Formula, System, Functional, Remark, Result
"Ge(100)-p(2×2) + 9.4 Br/nm², adsorbed on the bare buckled-dimer surface", "reaction HBr(g) → Br(surface) + 1/2 H2(g), 1.28 nm² cell", rev-vdW-DF2//r²SCAN+rVV10, "r2SCAN+rVV10 missed its lab check on metals; a rebuilt layer, which a real surface needn't reach", mean differential reaction energy over the range from zero to this coverage -0.95 eV
baddeleyite-type TiO2 with 2 Hf for Ti in 8 formula units, "one quasi-random cell, stress-free, space group P1", HSE06 on r²SCAN+rVV10 geometries, not checked against measurements; the baddeleyite-type cell's phonons weren't tested, computed E_gap 4.0 eV